First-principles data

1. Y<sub>2</sub>WO<sub>6</sub> (yttrium tungsten oxide) (P4<sub>2</sub>/mnm, tetragonal), at 600 K: r²SCAN median phonon MFP for thermal transport 8.9 nm, median speed of heat-carrying phonons 3.0 km s⁻¹, median phonon lifetime (heat-carrying modes) 2.3 ps
2. beta-MoO3 (P21/c), at 600 K: r²SCAN median phonon MFP for thermal transport 2.0 nm, median speed of heat-carrying phonons 3.0 km s⁻¹, median phonon lifetime (heat-carrying modes) 0.70 ps
3. BiClO<sub>3</sub>Se (Pnma, orthorhombic), at 300 K: r²SCAN median phonon MFP for thermal transport 5.8 nm, median speed of heat-carrying phonons 1.7 km s⁻¹, median phonon lifetime (heat-carrying modes) 3.6 ps
4. Na<sub>3</sub>FeO<sub>3</sub> (sodium iron oxide) (P2<sub>1</sub>/c, monoclinic), at 300 K: r²SCAN+U median phonon MFP for thermal transport 18 nm, median speed of heat-carrying phonons 3.0 km s⁻¹, median phonon lifetime (heat-carrying modes) 5.0 ps